(2×2) phase of fcc-site O on Ir(111) at 1/4 ML coverage, surface Ir atom (bonded to 9 Ir, and to Cl of the adsorbate; 1.2 Å below the adsorbate-free surface's top heavy atom; one of 3 alike) beside reacted SiMeCl3 (split into CH3Cl2Si (on Ir and O) and Cl (on Ir)), coverage 0.98 per nm² / r2SCAN on r2SCAN+rVV10 geometries (remark: other products may be lower) / ground-state q$_{Bader}$(Ir) 0.07 e / Bader charge of Ir with the core hole (hole charge included) -0.10 e / range of initial-state Ir 4f7/2 core-level shifts among like atoms (max − min) 0.18 eV